First-principles data

At the r²SCAN level, a B_{i} center in beta-trisilicon tetranitride (remark: the guest may have taken a host atom's site) shows a B–N nearest-neighbour bond length for charge -3 of 1.69 Å.